bare (10-10) face of AlN, surface Al atom (bonded to 3 N, and to Cl of the adsorbate; level with the adsorbate-free surface's top heavy atom; Al-N 1.79 to 1.90 Å, Al-adsorbate Cl 2.26 Å; one of 2 alike) beside the adsorbed product of the step TiCl4 → TiCl3* + Cl*, adsorption density 1.08 nm⁻²
functional: HSE06 ΔSCF on r2SCAN+rVV10 geometries
remark: its lab check passed, but had no case like this; the product may have lower forms
ΔBE(Al 2p3/2) vs. the substrate peak: 0.39 eV